r²SCAN+rVV10 predicts that monolayer HfNI stacked on monolayer WTeS has a binding energy of 16.81 meV/Å², a spacing of 3.545 Å and an interface dipole of -0.115 eV.